Computed values

CaPdAl6 (space group P4/mmm) was studied in LAK, where its ΔH<sub>f</sub> equals -0.36 eV per atom.
AlGeO<sub>3</sub> (space group P-31m, trigonal) was studied in MS-PBEl, where its ΔH<sub>f</sub> equals -2.25 eV per atom.
Within optPBE-vdW, RuNaO<sub>3</sub> (space group P2<sub>1</sub>/m, monoclinic) is found to have a ΔH<sub>f</sub> of -1.40 eV per atom.
Within TM, BaNaSF (space group P4/nmm, tetragonal) (uniaxial strain ∥ [001]: +3.6%) is found to have an E(ε) − E(0) of 3.324 meV atom⁻¹ and a uniaxial stress σ (positive in tension) of 1.553 GPa.
Within HSE06, Al<sub>2</sub>Sc<sub>2</sub>InYN<sub>6</sub> (space group Cm, monoclinic) (shear strain of +1.5% between the [001] and [010] directions) is found to have a theoretical lowest direct band-gap energy E<sub>dir</sub> of 2.615 eV.
Within r²SCAN, Zn6SSe2Te3 (space group P3m1) is found to have a theoretical lowest direct band-gap energy E<sub>dir</sub> of 0.952 eV.
Within GGA-PBEsol, AlIn<sub>6</sub>P<sub>7</sub> (space group R3m, rhombohedral) is found to have a ΔH<sub>f</sub> of -0.25 eV per atom.
HgZnZr<sub>2</sub>Sc<sub>8</sub> (space group I4/mmm, tetragonal) was studied in r2SCAN+SOC, where its density of states within about 0.4 eV of the Fermi energy equals 1.272 states/eV per atom.